{"compound": "amorphous HfO2 on amorphous SiO2", "system": "interstitial H (charge +1; 5.7 Å into the amorphous SiO2 from the interface; nearest its centre are H at 0.0 Å, O at 1.0 Å and O at 1.9 Å) in a stack", "method": "PBEsol on HSE06 geometries", "remark": "atoms' shifts narrowly missed their lab check; one small model of the interface", "O 1s ΔBE due to the defect (initial state, single atom, r = 1.0 Å from the defect centre) [eV]": 3.36, "O 1s ΔBE due to the defect (initial state, single atom, r = 1.9 Å from the defect centre) [eV]": 1.26, "Si 2p ΔBE due to the defect (initial state, single atom, r = 2.3 Å from the defect centre) [eV]": 1.53, "Si 2p ΔBE due to the defect (initial state, single atom, r = 2.4 Å from the defect centre) [eV]": 1.59, "defect-induced O 1s BE shift without final-state effects (mean of 2 atoms 2.8 Å from the defect center) [eV]": 1.12, "Si 2p ΔBE due to the defect (initial state, single atom, r = 2.9 Å from the defect centre) [eV]": 0.90}